Computed values

An O atom (bonded to 1 In and 2 Zn; 2.65 Å from the defect) at an O vacancy (charge +2; the missing O was bonded to 2 In and 2 Zn; nearest metals In at 2.2 Å, Zn at 2.2 Å, Zn at 2.2 Å, In at 2.3 Å and Zn at 3.6 Å) in amorphous In-Ga-Zn oxide (In:Ga:Zn = 5:1:6) was studied in HSE06 on r²SCAN geometries (remark: such values missed their lab check; a learned potential made the glass; includes a lasting rearrangement of the glass), where its ¹⁷O quadrupolar coupling constant C_Q equals 4.58 MHz. Within optB88-vdW//r²SCAN+rVV10, the reaction [C2H3O2]* + HfCp2Cl2 → Cl* + [C2H3O2]Hf(C5H5)2Cl* (HfCp2Cl2 = dichlorobis(cyclopentadienyl)hafnium) at a full inhibitor layer of acetic acid (bound by AcOH + OH* → C2H3O2* + H2O; 6.7 per nm²), less one molecule per cell, on amorphous HfO2 surface with an OH density of 6.7 nm⁻² (1.19 nm² supercell) (remark: not checked against measurements; one patch of a glass that a learned potential made) is found to have a reaction energy from the separated reactants to the adsorbed products of 0.09 eV. Within ωB97M-V//ωB97X-D3(BJ), the dissociation of gas-phase TaCl⁺ into Ta⁺ and Cl (remark: not checked against measurements; includes a large, rough spin-orbit shift; an atom's spin-orbit lowering may be too small) is found to have an energy of dissociation at 0 K of 4.38 eV. An O atom (bonded to 2 In and 2 Zn; 2.97 Å from the defect) at interstitial H (charge +1; as a hydroxyl; nearest metals Zn at 2.2 Å, In at 2.5 Å, In at 2.6 Å, In at 2.7 Å and In at 2.9 Å) in amorphous In-Ga-Zn oxide (In:Ga:Zn = 10:1:1) was studied in DFT (r2SCAN) (remark: such values missed their lab check; a learned potential made the glass), where its ¹⁷O quadrupolar coupling constant C_Q equals 1.82 MHz and its asymmetry parameter η of the electric field gradient tensor equals 0.84. Within RPBE ΔSCF on r²SCAN+rVV10 geometries, an N atom (in C8H24N4Ta; bonded to 2 C and Ta; N-C 1.44 Å, N-Ta 2.06 Å) of reacted Ta(NMe2)5 (split into C8H24N4Ta (on Rh) and C2H6N (on Rh)) on clean Rh(111) surface (adsorbed at a surface density of 1.01 × 10¹⁴ per cm²) (remark: its lab check passed, but had no case like this; other products may be lower; the hole is probably overscreened in this small cell; a charge-transfer final state, so the main line may lie higher) is found to have a N 1s binding energy (referenced to the Fermi level, calibrated to one measured line) of 397.93 eV. Within RPBE ΔSCF on r²SCAN+rVV10 geometries, a C atom (bonded to 2 H, N and C; C-N 1.41 Å, C-C 1.52 Å) of intact adsorbed trimethyl(pyrrolidino)silane on (0001) face of ruthenium with 25% of its hcp hollows filled by oxygen in a 2×2 superstructure (adsorbed at a surface density of 0.99 × 10¹⁴ per cm²) (remark: its lab check passed, but had no case like this) is found to have a C 1s binding energy (referenced to the Fermi level, calibrated to one measured line) of 285.09 eV. Within DFT (r2SCAN), an O atom (bonded to 1 In, 1 Ga and 2 Zn; 3.70 Å from the defect) at interstitial H (charge -1; as H on metal; nearest metals Zn at 1.7 Å, In at 1.9 Å, Zn at 2.4 Å, In at 3.1 Å and Ga at 3.5 Å) in amorphous InGaZnO4 (remark: not checked against measurements; a learned potential made the glass; usually not the lowest form at this charge; without the cell's charged background, about 0.2 eV higher per unit of positive charge; with the core hole its sign may differ) is found to have an O 1s binding energy shift in the initial-state approximation, relative to the O mean in the pristine film of 0.21 eV and a defect-induced initial-state shift in the O 1s binding energy of the same atom of -0.16 eV. V2B3 (Cmcm) (J ⟂ [001] within the (110) surface plane, single crystal, Fuchs-Sondheimer-type diffuse surfaces with p = 0) was studied in r²SCAN + a Boltzmann size-effect model (remark: not checked against measurements; its bulk resistivity comes from a calculation that missed its lab check), where its 295 K resistivity of a 5 nm-thick film equals 29.9 micro-ohm cm, its 295 K resistivity of a 10 nm-thick film equals 23.3 micro-ohm cm and its 295 K resistivity of a 20 nm-thick film equals 19.8 micro-ohm cm.